Calculated properties

With r2SCAN+rVV10, we obtain for the reaction W-O + H2 → W-H + H-O of one molecule with one W-O bond in WO3 (amorphous) (transition state for attack on a representative 2.02 Å W–O bond, attacked W coordinated by 5 O, leaving O by 2 W at 170° to that bond) (remark: a learned potential made the glass; its cells are open ones, with large voids; reducing the cations instead may be far more favourable; the attacked bond doesn't fully break) a Bader charge of the attacked W of 2.77 e, a Bader charge of the leaving O of -1.19 e, a Bader charge of the molecule's attacking H of -0.46 e and a Bader charge of the transferred H of 0.66 e.